Relaxed structures from a DFT study of an N vacancy near the interface of HfO2 on GaN(0001)

They can include metastable forms and reference structures, such as a clean host or a free molecule. Learned potentials proposed many of the starting structures, and made any amorphous part.

A periodic cell (Ga75H4Hf36N74O73, charge -4, net moment 1 μB), relaxed in r2SCAN:
262
Lattice="11.4785 0 0 -0.4415 11.47 0 0.3635 -0.1144 23.3649" pbc="T T T"
N 8.939 2.567 0.043
N 4.934 6.295 0.041
N 1.822 7.014 0.043
N 6.717 0.384 0.083
N 5.806 3.29 0.069
N 2.606 3.892 0.104
N 10.978 4.703 0.086
N 10.243 7.861 0.086
N 0.997 10.235 0.088
N 0.552 1.54 0.16
N 8.027 5.599 0.248
N 7.001 8.595 0.186
N 4.179 9.309 0.16
N 3.674 0.922 0.341
N 9.313 10.892 0.329
Ga 4.383 4.494 0.694
Ga 1.306 5.231 0.675
Ga 0.569 8.403 0.671
Ga 8.806 9.047 0.738
Ga 2.802 10.544 0.739
Ga 8.476 0.814 0.78
Ga 10.732 2.887 0.771
Ga 7.557 3.751 0.777
Ga 9.855 6.088 0.807
Ga 3.554 7.541 0.779
Ga 5.843 10.034 0.822
Ga 5.388 1.563 0.892
Ga 2.249 2.153 0.858
Ga 6.635 6.821 0.915
Ga -0.348 11.342 0.978
N 8.462 0.736 2.748
N 10.675 2.971 2.75
N 7.581 3.787 2.749
N 4.457 4.522 2.686
N 1.361 5.258 2.664
N 3.609 7.575 2.712
N 0.523 8.354 2.655
N 8.882 9.101 2.722
N 2.732 10.622 2.722
N 5.371 1.497 2.816
N 2.263 2.197 2.804
N 9.788 6.076 2.753
N 6.68 6.816 2.82
N 5.83 9.939 2.776
N -0.385 11.379 2.865
Ga 1.821 7.045 3.309
Ga 6.709 0.23 3.436
Ga 3.592 0.923 3.417
Ga 8.91 2.507 3.412
Ga 5.801 3.296 3.399
Ga 2.692 4.012 3.359
Ga 11.101 4.775 3.379
Ga 8.04 5.565 3.435
Ga 4.895 6.29 3.389
Ga 10.249 7.869 3.394
Ga 7.13 8.627 3.414
Ga 4.051 9.367 3.37
Ga 0.979 10.092 3.411
Ga 9.305 10.879 3.418
Ga 0.498 1.712 3.453
N 1.879 7.02 5.211
N 2.718 4.003 5.316
N 11.089 4.8 5.341
N 4.94 6.298 5.325
N 10.241 7.883 5.34
N 4.031 9.371 5.319
N 0.937 10.136 5.325
N 6.692 0.204 5.373
N 3.588 0.933 5.368
N 0.483 1.738 5.39
N 8.899 2.506 5.373
N 5.813 3.271 5.352
N 8.04 5.577 5.388
N 7.119 8.619 5.363
N 9.308 10.904 5.36
Ga 3.588 7.572 5.947
Ga 8.455 0.712 6.023
Ga 5.352 1.472 5.979
Ga 2.265 2.232 5.984
Ga 10.665 3.038 6.041
Ga 7.581 3.793 6.006
Ga 4.467 4.538 5.978
Ga 1.395 5.303 5.962
Ga 9.823 6.131 6.039
Ga 6.678 6.839 6.014
Ga 8.899 9.117 6.038
Ga 5.776 9.88 6.007
Ga 2.669 10.601 6.02
Ga 11.092 11.392 6.007
Ga 0.599 8.313 6.151
N 11.47 0.011 7.942
N 5.325 1.463 7.918
N 2.26 2.239 7.933
N 4.473 4.537 7.926
N 1.388 5.275 7.904
N 3.644 7.576 7.871
N 8.415 0.735 7.973
N 10.649 3.082 8.015
N 7.575 3.814 7.959
N 9.831 6.216 8.013
N 6.665 6.843 7.977
N 8.763 9.178 7.974
N 5.71 9.904 7.955
N 2.562 10.568 7.966
Ga 1.659 7.286 8.4
Ga 3.535 0.9 8.526
Ga 5.781 3.252 8.534
Ga 2.7 4.041 8.547
Ga 6.644 0.192 8.58
Ga 0.498 1.737 8.586
Ga 8.881 2.51 8.577
Ga 8.047 5.635 8.59
Ga 4.871 6.328 8.592
Ga 7.051 8.655 8.625
Ga 3.936 9.337 8.588
Ga 0.634 9.88 8.601
Ga 9.311 10.916 8.633
Ga 11.125 4.912 8.65
Ga 10.295 8.111 8.747
N 6.662 0.184 10.533
N 3.611 0.961 10.455
N 5.777 3.239 10.469
N 2.735 4.02 10.506
N 7.942 5.574 10.544
N 0.528 1.748 10.573
N 8.867 2.476 10.551
N 4.811 6.346 10.584
N 7.051 8.673 10.586
N 3.967 9.367 10.571
N 0.877 10.174 10.574
N 9.33 10.928 10.62
N 11.08 4.846 10.687
N 10.085 7.868 10.761
Ga 7.518 3.768 11.045
Ga 5.354 1.467 11.149
Ga 2.342 2.229 11.101
Ga 10.648 3.02 11.07
Ga 6.616 6.888 11.121
Ga 2.638 10.676 11.086
Ga 8.406 0.67 11.162
Ga 4.495 4.516 11.164
Ga 0.406 8.412 11.197
Ga 11.539 -0.041 11.284
Ga 1.442 5.218 11.272
Ga 3.487 7.636 11.286
Ga 5.711 9.922 11.267
Ga 9.654 6.102 11.354
Ga 8.799 9.165 11.394
N 1.687 7.051 11.517
O 10.614 2.834 12.944
O 7.545 3.658 12.919
H 8.674 9.346 12.939
O 2.522 10.976 12.895
O 5.371 1.276 12.96
O 2.524 2.269 12.992
O 4.891 4.273 12.987
O 6.438 6.927 12.975
O 8.324 0.664 13.091
O 2.173 5.082 13.099
O 9.121 6.128 13.143
O 0.515 8.719 13.149
O 5.683 9.964 13.141
O 0.311 0.125 13.167
O 3.487 7.983 13.223
Hf 1.607 7.06 13.761
Hf 8.848 2.498 13.941
Hf 0.747 1.969 13.97
Hf 6.593 5.15 14.076
Hf 3.907 0.827 14.153
Hf 5.221 8.065 14.229
Hf 1.23 10.191 14.374
Hf 3.514 4.427 14.465
O -0.001 6.006 14.632
Hf 6.895 11.129 14.598
O 4.823 6.088 14.666
O 6.876 9.066 15.002
O 8.911 4.148 15.107
Hf 9.492 6.226 15.056
O 1.873 0.847 15.188
O 1.542 3.413 15.234
O 3.09 10.508 15.232
O 10.465 1.929 15.414
O 2.471 6.002 15.425
O 5.592 0.41 15.54
O 7.738 1.718 15.499
O 4.031 2.525 15.475
O 1.492 8.306 15.508
O 7.485 6.377 15.6
O 6.05 4.132 15.75
O -0.147 10.203 15.843
O 8.572 10.795 15.876
O 9.723 7.991 16.242
O 4.354 8.466 16.151
Hf 0.766 5.001 16.277
Hf 10.734 0.241 16.677
Hf 6.022 2.256 16.677
Hf 7.879 8.931 16.684
O 10.085 5.289 16.861
Hf 4.229 10.475 16.884
Hf 2.523 2.248 17.03
Hf 9.421 3.226 16.964
Hf 2.991 7.257 16.965
Hf 0.027 8.642 17.197
O 6.273 10.212 17.173
O 2.51 4.384 17.3
O 4.722 5.947 17.291
Hf 6.751 5.51 17.421
O 0.744 6.63 17.522
O 0.853 1.229 17.558
O 7.559 3.481 17.579
O 11.497 3.669 17.631
O 3.546 0.561 17.737
O 6.949 7.555 17.916
O 2.053 8.978 17.9
O 9.828 1.49 18.066
O 4.466 2.887 18.094
O 10.645 10.259 18.219
O 6.092 0.945 18.334
Hf 3.883 4.809 18.72
O 8.222 9.65 18.687
O 8.528 5.843 18.77
Hf 10.629 5.655 18.903
O 4.444 9.863 18.867
O 3.088 6.799 19.018
O 10.432 7.695 19.124
Hf 11.562 2.312 19.189
O 5.917 4.913 19.244
Hf 6.384 10.618 19.195
O 2.189 2.686 19.279
Hf 4.281 1.248 19.636
O 10.05 3.748 19.583
Hf 8.003 7.587 19.677
Hf 2.878 8.979 19.753
Hf 9.646 10.567 19.966
O 1.168 5.18 20.242
O 11.438 0.627 20.316
O 6.453 8.942 20.428
O 2.391 10.785 20.406
O 8.353 0.249 20.458
O 5.534 2.582 20.689
O 5.697 0.138 20.754
O 3.857 4.75 20.839
O 1.277 8.002 20.78
O 9.031 8.818 20.998
O 10.071 5.945 21.066
O 6.953 6.482 21.137
O 3.975 7.874 21.136
Hf 6.122 4.49 21.16
Hf 2.472 6.411 21.228
O 11.664 2.926 21.268
O 7.906 3.494 21.262
Hf 10.811 7.92 21.313
O 11.133 9.957 21.291
O 2.932 1.594 21.364
Hf 2.118 3.505 21.358
Hf 7.06 1.413 21.536
Hf 1.456 0.033 21.644
Hf 9.958 3.966 21.628
Hf 5.778 8.007 22.005
H 8.277 5.727 22.625
H 4.01 0.936 22.69
H 9.792 10.763 22.684

A periodic cell (Ga75H4Hf36N74O73, charge -2, net moment 1 μB), relaxed in r2SCAN:
262
Lattice="11.4785 0 0 -0.4415 11.47 0 0.3635 -0.1144 23.3649" pbc="T T T"
N 6.729 0.46 0.061
N 0.609 1.698 0.127
N 8.937 2.656 0.081
N 5.766 3.454 0.081
N 4.886 6.441 0.138
N 10.269 7.909 0.067
N 1.01 10.312 0.074
N 2.57 4.049 0.156
N 10.972 4.772 0.162
N 1.855 7.083 0.167
N 7.021 8.671 0.187
N 4.178 9.388 0.179
N 3.671 1.051 0.305
N 8.012 5.681 0.264
N 9.338 10.984 0.275
Ga 0.563 8.482 0.694
Ga 8.842 9.122 0.701
Ga 2.821 10.657 0.724
Ga 8.489 0.895 0.782
Ga 5.401 1.686 0.841
Ga 10.721 2.975 0.82
Ga 7.54 3.84 0.794
Ga 4.367 4.634 0.755
Ga 1.253 5.328 0.837
Ga 9.837 6.157 0.833
Ga 5.855 10.111 0.833
Ga 0.115 0.006 0.916
Ga 2.267 2.269 0.918
Ga 3.557 7.666 0.92
Ga 6.641 6.905 0.959
N 8.475 0.804 2.739
N 4.445 4.628 2.741
N 0.518 8.455 2.678
N 8.895 9.18 2.695
N 2.766 10.726 2.699
N 0.061 0.018 2.806
N 5.392 1.588 2.773
N 2.278 2.31 2.837
N 10.68 3.051 2.786
N 7.579 3.861 2.758
N 1.354 5.383 2.79
N 9.779 6.151 2.779
N 3.574 7.671 2.835
N 5.84 10.011 2.782
N 6.666 6.901 2.856
Ga 6.719 0.311 3.422
Ga 3.624 1.027 3.401
Ga 8.908 2.575 3.418
Ga 5.799 3.379 3.404
Ga 2.691 4.12 3.43
Ga 11.083 4.851 3.435
Ga 8.027 5.635 3.447
Ga 1.779 7.182 3.449
Ga 10.242 7.948 3.398
Ga 7.155 8.709 3.425
Ga 4.066 9.466 3.41
Ga 0.996 10.22 3.354
Ga 9.327 10.95 3.398
Ga 0.506 1.793 3.465
Ga 4.886 6.389 3.46
N 0.996 10.295 5.248
N 3.627 1.049 5.34
N 10.242 7.921 5.345
N 9.343 10.943 5.35
N 6.714 0.261 5.362
N 0.501 1.808 5.396
N 8.906 2.548 5.377
N 5.81 3.345 5.352
N 2.697 4.119 5.379
N 11.091 4.85 5.388
N 8.013 5.623 5.388
N 4.9 6.395 5.396
N 1.776 7.194 5.401
N 7.154 8.674 5.378
N 4.061 9.432 5.354
Ga 11.56 -0.005 5.99
Ga 8.482 0.745 6.015
Ga 5.39 1.54 5.975
Ga 2.281 2.31 5.986
Ga 7.582 3.83 6.007
Ga 4.472 4.606 6.008
Ga 9.791 6.152 6.033
Ga 6.676 6.899 6.03
Ga 5.819 9.934 6.012
Ga 2.739 10.722 5.97
Ga 10.667 3.076 6.051
Ga 1.366 5.407 6.051
Ga 3.544 7.664 6.05
Ga 8.934 9.154 6.059
Ga 0.501 8.58 6.162
N 5.404 1.491 7.91
N 2.286 2.28 7.93
N 4.483 4.569 7.948
N 2.783 10.705 7.905
N 11.125 11.423 7.939
N 8.486 0.688 7.968
N 10.678 3.021 8.021
N 7.574 3.769 7.954
N 1.367 5.35 8.008
N 9.726 6.025 7.98
N 6.654 6.865 7.989
N 3.512 7.612 8
N 8.96 9.088 8.018
N 5.825 9.885 7.958
Ga 0.987 9.951 8.352
Ga 3.626 0.997 8.517
Ga 5.796 3.268 8.535
Ga 6.702 0.192 8.577
Ga 0.547 1.706 8.588
Ga 8.896 2.477 8.577
Ga 2.71 4.072 8.556
Ga 7.974 5.571 8.59
Ga 4.856 6.367 8.606
Ga 7.168 8.64 8.649
Ga 4.033 9.383 8.584
Ga 9.396 10.874 8.635
Ga 11.091 4.836 8.653
Ga 1.55 7.248 8.736
Ga 10.375 7.753 8.701
N 3.638 0.961 10.443
N 0.902 10.125 10.415
N 6.697 0.171 10.529
N 5.792 3.227 10.463
N 2.759 4 10.502
N 7.948 5.544 10.544
N 0.562 1.725 10.575
N 8.882 2.446 10.557
N 4.864 6.329 10.584
N 7.093 8.653 10.609
N 4.021 9.382 10.557
N 9.366 10.897 10.614
N 11.084 4.817 10.69
N 10.11 7.835 10.732
N 1.781 7.047 10.858
Ga 7.53 3.74 11.043
Ga 2.657 10.662 11.017
Ga 5.385 1.455 11.131
Ga 2.374 2.219 11.101
Ga 10.665 2.985 11.063
Ga 4.517 4.505 11.142
Ga 6.652 6.865 11.141
Ga 0.422 8.402 11.124
Ga 8.439 0.633 11.163
Ga 1.455 5.207 11.201
Ga 3.558 7.63 11.219
Ga 11.146 11.384 11.207
Ga 9.659 6.069 11.338
Ga 5.751 9.915 11.274
Ga 8.842 9.136 11.393
O 2.508 10.946 12.831
O 5.39 1.247 12.938
O 10.599 2.771 12.932
O 7.503 3.599 12.912
H 8.748 9.314 12.944
O 2.538 2.264 12.996
O 4.855 4.219 12.973
O 2.129 5.151 13.01
O 6.402 6.861 12.995
O 0.596 8.619 13.026
O 0.345 0.027 13.11
O 8.306 0.583 13.109
O 9.099 6.111 13.108
O 3.415 7.857 13.137
O 5.654 9.907 13.151
Hf 1.563 7 13.812
Hf 0.722 1.875 13.923
Hf 8.824 2.431 13.896
Hf 3.939 0.755 14.098
Hf 6.533 5.075 14.085
Hf 5.154 7.991 14.204
Hf 1.235 10.135 14.316
Hf 3.438 4.337 14.402
O 11.427 5.939 14.617
Hf 6.911 11.016 14.626
O 4.762 6.008 14.664
O 8.867 4.085 15.049
Hf 9.431 6.166 15.02
O 6.842 8.954 14.98
O 1.505 3.353 15.14
O 3.101 10.401 15.149
O 1.891 0.783 15.167
O 10.466 1.812 15.353
O 4.036 2.446 15.424
O 2.417 5.899 15.402
O 5.599 0.333 15.527
O 1.448 8.228 15.451
O 7.77 1.689 15.557
O 7.436 6.327 15.637
O 6.009 4.062 15.769
O -0.126 10.149 15.798
O 8.573 10.673 15.887
O 4.303 8.327 16.146
O 9.71 7.912 16.234
Hf 0.696 4.88 16.25
Hf 10.721 0.163 16.66
Hf 6.014 2.177 16.677
Hf 7.827 8.753 16.673
O 9.974 5.228 16.809
Hf 4.216 10.338 16.829
Hf 2.539 2.112 16.913
Hf 9.325 3.098 16.892
Hf 2.973 7.062 17
O 6.268 10.126 17.12
O 2.457 4.22 17.232
Hf 0.031 8.557 17.153
O 4.589 5.778 17.328
Hf 6.61 5.434 17.439
O 0.736 6.516 17.455
O 0.877 1.214 17.596
O 7.503 3.431 17.6
O 11.343 3.574 17.554
O 3.548 0.421 17.692
O 2.069 8.847 17.86
O 9.794 1.414 18.024
O 6.83 7.484 17.962
O 4.333 2.706 18.145
O 10.676 10.188 18.172
O 6.147 0.883 18.338
O 8.412 5.814 18.743
O 8.241 9.515 18.653
Hf 3.715 4.607 18.83
Hf 10.384 5.63 18.779
O 4.457 9.819 18.843
O 2.998 6.62 19.084
O 10.569 7.641 19.081
Hf 6.431 10.517 19.138
Hf 11.527 2.322 19.196
O 5.789 4.767 19.255
O 1.941 3.16 19.449
Hf 4.366 1.006 19.614
O 10.049 3.769 19.602
Hf 2.883 8.87 19.703
Hf 7.913 7.54 19.76
Hf 9.702 10.458 19.915
O 11.461 0.567 20.271
O 8.409 0.141 20.399
O 2.456 10.7 20.36
O 6.486 8.909 20.457
O 5.775 -0.013 20.735
O 5.536 2.425 20.728
O 1.427 7.932 20.886
O 3.84 4.67 20.985
O 9.944 5.955 21.012
O 9.099 8.72 20.963
O 1.22 5.229 21.075
O 4.055 7.896 21.078
O 2.879 1.54 21.161
O 7.907 3.397 21.241
Hf 6.092 4.351 21.169
O 6.859 6.418 21.175
O 11.222 9.845 21.183
O 11.522 2.843 21.307
Hf 10.903 7.796 21.27
Hf 7.136 1.301 21.464
Hf 1.979 3.368 21.547
Hf 2.681 6.425 21.501
Hf 1.49 -0.071 21.555
Hf 9.923 3.981 21.654
Hf 5.784 8.034 22.081
H 8.249 5.805 22.641
H 9.762 10.884 22.625
H 3.987 1.066 22.657

A periodic cell (Ga75H4Hf36N74O73, charge -2, net moment 1 μB), relaxed in r2SCAN:
262
Lattice="11.4785 0 0 -0.4415 11.47 0 0.3635 -0.1144 23.3649" pbc="T T T"
N 6.713 0.421 0.074
N 8.944 2.601 0.066
N 5.771 3.374 0.069
N 2.561 3.978 0.103
N 10.979 4.721 0.123
N 4.885 6.378 0.098
N 1.828 7.025 0.115
N 10.242 7.872 0.075
N 0.992 10.255 0.089
N 0.57 1.592 0.162
N 7.999 5.633 0.247
N 6.988 8.635 0.181
N 4.157 9.343 0.193
N 9.323 10.935 0.295
N 3.663 0.98 0.36
Ga 4.365 4.566 0.722
Ga 0.549 8.43 0.693
Ga 8.805 9.086 0.697
Ga 8.477 0.846 0.784
Ga 10.729 2.911 0.814
Ga 7.54 3.785 0.777
Ga 1.257 5.268 0.8
Ga 9.828 6.101 0.804
Ga 5.829 10.075 0.838
Ga 2.793 10.595 0.763
Ga 5.387 1.624 0.873
Ga 2.239 2.204 0.899
Ga 6.623 6.859 0.934
Ga 3.544 7.605 0.885
Ga -0.343 11.389 0.971
N 8.461 0.762 2.744
N 7.564 3.807 2.742
N 4.431 4.574 2.715
N 9.762 6.079 2.741
N 0.495 8.393 2.672
N 8.859 9.147 2.678
N 2.722 10.666 2.742
N 5.371 1.539 2.799
N 2.258 2.263 2.83
N 10.674 2.997 2.78
N 1.348 5.329 2.757
N 6.649 6.855 2.832
N 3.555 7.621 2.809
N 5.814 9.975 2.785
N -0.385 11.415 2.859
Ga 10.195 7.888 3.336
Ga 6.705 0.269 3.433
Ga 3.597 0.977 3.414
Ga 8.898 2.533 3.415
Ga 5.784 3.334 3.401
Ga 2.679 4.069 3.421
Ga 11.079 4.8 3.415
Ga 8.007 5.585 3.421
Ga 4.868 6.339 3.435
Ga 1.764 7.125 3.435
Ga 7.123 8.665 3.409
Ga 4.043 9.417 3.412
Ga 0.968 10.13 3.426
Ga 9.306 10.906 3.41
Ga 0.496 1.737 3.478
N 10.126 7.854 5.246
N 5.791 3.308 5.349
N 0.952 10.156 5.347
N 6.703 0.236 5.371
N 3.597 0.997 5.356
N 0.495 1.746 5.414
N 8.9 2.521 5.374
N 2.686 4.081 5.375
N 11.09 4.809 5.369
N 7.981 5.575 5.361
N 4.884 6.358 5.373
N 1.761 7.152 5.387
N 7.108 8.645 5.356
N 4.039 9.405 5.357
N 9.33 10.916 5.359
Ga 8.474 0.724 6.02
Ga 5.367 1.506 5.978
Ga 2.271 2.276 5.999
Ga 10.667 3.037 6.047
Ga 7.567 3.794 6.002
Ga 4.461 4.576 6.003
Ga 9.76 6.096 5.986
Ga 6.66 6.866 6.008
Ga 3.537 7.635 6.028
Ga 8.885 9.128 6.013
Ga 5.796 9.913 6.01
Ga 2.704 10.669 6.003
Ga 11.115 11.398 6.029
Ga 1.361 5.38 6.053
Ga 0.344 8.399 6.176
N 5.412 1.496 7.915
N 2.291 2.292 7.945
N 4.491 4.566 7.947
N 9.738 6.018 7.936
N 2.802 10.721 7.935
N 8.504 0.701 7.972
N 10.704 3.017 8.018
N 7.585 3.772 7.951
N 1.389 5.425 8.015
N 6.674 6.859 7.968
N 3.596 7.623 7.973
N 8.908 9.121 7.968
N 5.832 9.902 7.956
N -0.302 11.357 7.98
Ga 3.64 1.018 8.542
Ga 5.809 3.27 8.54
Ga 10.377 7.826 8.454
Ga 6.716 0.205 8.58
Ga 0.561 1.686 8.602
Ga 8.916 2.491 8.577
Ga 2.708 4.1 8.558
Ga 11.117 4.859 8.631
Ga 7.997 5.579 8.576
Ga 4.892 6.359 8.598
Ga 7.159 8.642 8.629
Ga 4.061 9.4 8.593
Ga 1.089 9.94 8.567
Ga 9.409 10.876 8.629
Ga 1.703 7.395 8.72
N 6.711 0.199 10.535
N 3.661 1.005 10.476
N 5.819 3.251 10.472
N 2.771 4.034 10.505
N 7.983 5.58 10.533
N 0.938 10.211 10.548
N 0.577 1.76 10.589
N 8.902 2.476 10.559
N 4.889 6.353 10.581
N 10.191 7.882 10.567
N 7.122 8.671 10.589
N 4.045 9.411 10.569
N 9.389 10.93 10.604
N 11.108 4.847 10.657
N 1.807 7.089 10.843
Ga 7.56 3.78 11.04
Ga 2.384 2.26 11.126
Ga 10.684 3.026 11.064
Ga 4.533 4.528 11.13
Ga 6.681 6.889 11.137
Ga 0.457 8.448 11.129
Ga 2.708 10.71 11.083
Ga 8.459 0.658 11.151
Ga 5.411 1.486 11.169
Ga 1.465 5.255 11.178
Ga 3.584 7.657 11.229
Ga 11.587 -0.028 11.261
Ga 9.717 6.138 11.265
Ga 8.901 9.142 11.319
Ga 5.786 9.933 11.264
O 10.616 2.81 12.933
O 7.521 3.663 12.914
H 8.85 9.254 12.876
O 2.525 11.018 12.881
O 5.401 1.27 12.982
O 2.54 2.359 13.035
O 4.833 4.227 12.964
O 2.089 5.193 13.01
O 6.429 6.894 12.992
O 0.599 8.653 13.043
O 8.329 0.611 13.09
O 9.244 6.223 13.059
O 3.425 7.9 13.142
O 5.671 9.934 13.138
O 0.336 0.09 13.157
Hf 1.566 7.047 13.831
Hf 8.832 2.471 13.885
Hf 0.725 1.936 13.973
Hf 6.48 5.098 14.079
Hf 3.929 0.824 14.163
Hf 5.176 8.031 14.2
Hf 1.238 10.191 14.336
Hf 3.389 4.355 14.371
O 4.736 6.039 14.634
Hf 6.889 11.09 14.6
O 11.453 5.99 14.67
O 8.951 4.114 15.041
Hf 9.445 6.196 14.988
O 6.842 9.017 14.986
O 1.886 0.82 15.177
O 1.507 3.401 15.227
O 3.091 10.459 15.19
O 10.469 1.857 15.37
O 2.427 5.928 15.425
O 7.758 1.72 15.506
O 4.008 2.523 15.472
O 1.471 8.264 15.472
O 5.587 0.386 15.55
O 7.447 6.325 15.575
O 6.041 4.099 15.774
O -0.138 10.166 15.806
O 8.558 10.743 15.871
O 4.32 8.391 16.132
O 9.705 7.951 16.217
Hf 0.707 4.961 16.31
Hf 10.727 0.193 16.662
Hf 6.017 2.226 16.687
Hf 7.856 8.866 16.661
O 9.984 5.266 16.842
Hf 9.374 3.147 16.888
Hf 4.21 10.404 16.86
Hf 2.525 2.22 17.032
Hf 2.99 7.149 16.982
Hf 0.005 8.592 17.166
O 6.251 10.168 17.151
O 4.667 5.866 17.304
O 2.439 4.356 17.36
Hf 6.692 5.467 17.412
O 0.715 6.594 17.519
O 0.849 1.212 17.557
O 7.548 3.453 17.582
O 11.388 3.625 17.616
O 3.553 0.52 17.714
O 6.918 7.513 17.904
O 2.057 8.914 17.856
O 9.807 1.442 18.035
O 4.434 2.837 18.105
O 10.648 10.209 18.191
O 6.12 0.924 18.344
O 8.213 9.589 18.671
Hf 3.833 4.747 18.792
Hf 10.403 5.62 18.843
O 8.425 5.796 18.807
O 4.432 9.84 18.854
O 3.076 6.734 19.051
O 10.407 7.655 19.111
Hf 11.53 2.271 19.19
O 5.875 4.859 19.248
Hf 6.389 10.574 19.169
O 2.135 2.726 19.322
Hf 4.327 1.164 19.614
O 10.064 3.725 19.634
Hf 7.936 7.59 19.707
Hf 2.854 8.933 19.706
Hf 9.657 10.491 19.945
O 11.403 0.58 20.319
O 8.365 0.182 20.434
O 6.449 8.92 20.433
O 2.351 10.724 20.354
O 5.712 0.07 20.74
O 5.544 2.518 20.689
O 1.361 5.125 20.713
O 1.349 7.895 20.826
O 3.902 4.712 20.951
O 9.044 8.761 21.003
O 10.06 5.907 21.061
O 4 7.923 21.111
Hf 6.149 4.423 21.163
O 6.903 6.464 21.168
O 11.182 9.868 21.22
O 2.958 1.495 21.326
O 11.669 2.867 21.282
O 7.926 3.428 21.263
Hf 10.841 7.837 21.292
Hf 2.133 3.351 21.434
Hf 2.635 6.443 21.417
Hf 7.09 1.349 21.5
Hf 1.449 -0.051 21.618
Hf 9.985 3.933 21.669
Hf 5.779 8.026 22.055
H 8.249 5.754 22.622
H 9.78 10.844 22.649
H 3.981 0.974 22.707
